Simulation summary

Crystal & Symmetry & Case & Method & Remark & O 1s BE shift referenced to the same crystallographic site in the pristine host [eV] & O 1s core-level binding energy shift relative to the average over O sites in the perfect crystal [eV] \\
\hline
monoclinic InGaZnO$_4$ (indium gallium zinc oxide) & P2/m, No. 10 & silver incorporated on the gallium sublattice, Ga and Zn ordered in rows, charge -2, atom: O with 1 Ga at 1.81 Å, 2 Zn at 1.90 to 2.05 Å and 1 Ag at 2.29 Å, 2.3 Å from the defect & HSE06 ΔSCF on r2SCAN geometries & such values missed their lab check & -1.55 & -1.28 \\